{"formula": "Zn₃Mg₃S₄Se₂", "sg": "R3", "case": "SL with (m, n) = (2, 2)", "xc": "GLLB-SC", "calculated E_g [eV]": 3.8}